Simulation summary

Compound & System & Functional & Remark & Result \\
\hline
aqueous H2O2 oxidizing the Si-Si bond of the silicon model cluster SiF3-SiF3 & 3 extra explicit H2O, [etchant] = 1 M, multistep oxidation pathway & r2SCAN-D4/SMD//B3LYP-D4 & this method missed its lab check & Gibbs free energy of TS5 (H transfer) relative to the separated reactants at 25 °C -3.1 kJ/mol; G_rel of the 5th intermediate (adduct, T = 25 °C, referenced to separated reactants) -5.9 kJ/mol; INT6 adduct free energy at 25 °C referenced to infinitely separated reactants -23.4 kJ/mol; Gibbs energy of the seventh transition state relative to the separated reactants (2 Si-O bonds form, Si-Si breaks, O-O breaks and H transfer, 25 °C) -42.0 kJ/mol; ΔG of the product complex vs. separated reactants (25 °C) -595.6 kJ/mol \\
Cd–Se oxidation by Br2(aq) in CdSe modeled as the Cd(OH)(H2O)2-SeH cluster & 3 extra explicit H2O, [etchant] = 1 M, multistep oxidation pathway & LC-ωPBE-D3(BJ)/SMD//B3LYP-D4 & this method missed its lab check; the vibrations don't confirm a saddle; includes the metal's uptake of water; the metal may hold too few waters & relative Gibbs energy of transition state 5 (Cd–Se scission, 25 °C, separated reactants = 0) -100.8 kJ/mol \\